At the DFT (PBE) level, L12 CuPt3 shows a calculated band gap Eg of 0.00 eV. According to DFT-LDA, the (010) surface of Ga2AlAs3 (space group Imm2) (18.1 Å film) has a calculated band gap Eg of 0.81 eV.